DFT results

Formula & Case & Theory & Calculated lowest direct bandgap [eV] \\
\hline
WTe2 & sheet, +1.5% uniaxial strain along a shortest lattice vector & HSE06@PBE & 1.558 \\